DFT results

As substituting for Si at the Σ3 (112)[1-10] symmetric tilt grain boundary in fluorite CoSi2, substituting for Si 1.2 Å from the boundary plane, one solute atom per 1.04 nm² by r²SCAN (remark: not checked against measurements) → segregation energy relative to a substitutional site in bulk CoSi2 (negative = favorable segregation) 0.00 eV
Ti substituting for Co at the coincidence interface of Si-terminated CoSi2(111) with Ta-terminated WC-type TaN(0001), substituting for Co 1.1 Å from the interface plane, one solute atom per 0.86 nm², matched at 7:12 surface cells, rotated by 10.9°, TaN strained by -2.2% and -2.2% by r²SCAN (remark: not checked against measurements; an idealized interface, with no sites tried inside the TaN; the solute relaxes over 1 Å off that site) → segregation energy relative to a substitutional site in bulk CoSi2 (negative = favorable segregation) -0.60 eV